Within HSE06, a (101̄1)-oriented film of Al₂Ni₂Co (~9 Å thick, indexed on the ordered crystal's axes) (remark: doubtful) is found to have an E_vac − EF of 4.1 eV. Cd₆Se₅Te [Pm] was studied in TASK, where its calculated maximum bandgap in the neighbourhood of the Fermi energy equals 1.629 eV and its calculated E_LUMO − E_HOMO equals 1.629 eV. Neutral Te_Zn (site 3 of 3) in Zn₃CdS₂Te₂ [Pm] (32-site supercell) was studied in revM06, where its calculated maximum bandgap in the neighbourhood of the Fermi energy equals 2.465 eV and its calculated E_LUMO − E_HOMO equals 2.465 eV. Within PET-OMAD-S (machine-learned potential), Rh3Sn [Pm-3m] is found to have a lowest ω_opt(Γ) (< 0 if imaginary) of 131.2 cm-1. Ge_Si (site 1 of 2) in NiHf₂Si₃ [Fmmm] (substitution level 1/18) was studied in N12 (remark: doubtful: it includes the strain energy of another functional's geometry), where its substitution energy equals 0.8 eV. The (101) surface plane of OsRb₂O₄ [I4̄2m] (film thickness 5.1 Å) was studied in HSE06, where its calculated bandgap energy equals 2.6 eV. The (100) surface plane of Y₂Sb [I4/mmm] (film thickness 4.4 Å) was studied in HSE06, where its E_vac − EF equals 3.3 eV. Au substituting for Mg (4-fold site) in MgV2O4 [R3m] (1 in 4) was studied in r²SCAN+rVV10, where its substitution energy equals 6.5 eV. Within PET-MAD-S 1.6 (machine-learned potential), Ta_Y in AlY₃O [Pm3̄m] (substitution level 1/24) is found to have a substitution energy of 1.8 eV. Neutral Cᵢ in Pd₄HfMg₃ [I4/mmm] (32-site supercell, all Δμ = 0 relative to the elemental phases) was studied in PBEsol, where its E_form equals 2.0 eV. Within PBEsol+D3(BJ)-ATM, Lu_U in Pt₂USi₂ [Fmmm] (substitution level 1/6) (remark: doubtful: the moment doesn't fit the electron count, so bands are partly filled on this k-mesh) is found to have a net spin magnetisation per cell of 2.703 μ_B and a maximum site-projected spin moment of 1.970 μ_B. Within r2SCAN, the (100) surface plane of Al₄Si [I4/m] (film thickness 12.5 Å) is found to have an electronic density of states near the Fermi level (within about 0.2 eV) of 0.359 states/eV per atom. Within HSE06, MgHgCd6S4Se4 [Pm] is found to have a formation energy of -0.8 eV/atom. Within HISS, Cu_Zn in Zn₂Ti₃O [P4₁32] (substitution level 1/8) is found to have an electronic density of states near the Fermi level (within about 0.4 eV) of 0.608 states/eV per atom. Within r2SCAN, Zn_Ga (site 1 of 2) in Ga₄SrO₇ [C2/c] (substitution level 1/8) is found to have a net spin magnetisation per cell of 0.999 μ_B and a maximum site-projected spin moment of 0.416 μ_B. Within PBEsol, the (010) surface of La2NSeF [C2/m] (8.1 Å film) is found to have a conduction band minimum below the vacuum level of 2.1 eV. Within r2SCAN, Pd₃Nb [P6₃/mmc] is found to have a formation energy of -0.4 eV/atom. Within MS-B86bl, Cl_S (site 2 of 7) in Sn₃TiS₇Te [P3m1] (substitution level 1/21) is found to have an electronic density of states near the Fermi level (within about 0.4 eV) of 0.380 states/eV per atom. The (001) surface plane of Cu₅Rh₂ [C2/c] (film thickness 10.0 Å) was studied in r²SCAN+D3(BJ), where its E_vac − EF equals 4.4 eV. The (112̄0) surface plane of CuBaSb [P6₃/mmc] (film thickness 6.8 Å) was studied in PBEsol, where its E_surf equals 0.8 J/m². A sheet of InTe [R-3m] (2 layers) was studied in optB86b-vdW, where its hole effective mass (harmonic mean over directions) equals 1.651 m0. Cd2HgSSeTe [C2] was studied in Stillinger-Weber (force field), where its arithmetic mean of the Voigt and Reuss shear moduli equals 23.81 GPa, its Young's modulus E in the Hill approximation equals 61.73 GPa, its highest phonon frequency at q = 0 for the cell used in the calculation equals 356.6 cm-1, its alloy formation enthalpy from the Imm2 parent compounds Cd₃SSeTe and Hg₃SSeTe equals -9.160 meV/atom, its Hill-averaged Poisson ratio equals 0.296 and its polycrystalline longitudinal elastic wave velocity vl equals 3.579 km s⁻¹. The (001) surface of YSc2Te4 [C2/m] (6.4 Å film) was studied in r²SCAN+SOC (remark: doubtful: it includes the strain energy of another functional's geometry), where its E_surf equals 0.9 J/m². Within r2SCAN, neutral Oᵢ in ZnPt₁₄V [P4/mmm] (32-site supercell) is found to have an electronic density of states near the Fermi level (within about 0.4 eV) of 0.956 states/eV per atom. Neutral Hf_Ti in TiHfN₂ [R3m] (28-site supercell) was studied in r²SCAN+SOC, where its electronic density of states near the Fermi level (within about 0.4 eV) equals 0.352 states/eV per atom. Cr₃V₂ZrNb₆ [Cmmm] was studied in r2SCAN, where its formation energy equals 0.2 eV/atom. Sn substituting for P (site 1 of 2) in NaP4N7 [C2/c] (1 in 16) was studied in r²SCAN+D3(BJ), where its net spin magnetisation per cell equals 1 μ_B and its maximum site-projected spin moment equals 0.451 μ_B. Within r2SCAN, Ag_Pd in Pd₂Pt₉Ti [P4/mmm] (substitution level 1/4) is found to have a unit-cell parameter a of 3.930 Å, a c-axis length of 11.81 Å, a mean dopant–neighbour distance over the 12 closest atoms of 2.806 Å and a ΔV/V (per-atom volumes) of 0.508 %. Within r²SCAN+D3(BJ), Y2CI2 [R-3m] is found to have a unit-cell parameter a of 3.857 Å and a c-axis length of 31.40 Å. The (101̄0) surface plane of Y₃PTe₂ [P3̄m1] (film thickness 3.6 Å) was studied in r2SCAN (remark: doubtful), where its electronic density of states near the Fermi level (within about 0.2 eV) equals 0.632 states/eV per atom. Within HSE06, Cd_Zn in Zn₃MgCa₂ [R3̄m] (substitution level 1/12) is found to have an electronic density of states near the Fermi level (within about 0.4 eV) of 0.492 states/eV per atom. A sheet of In3Ga3SSe5 was studied in r2SCAN (remark: doubtful), where its IP equals 6.1 eV.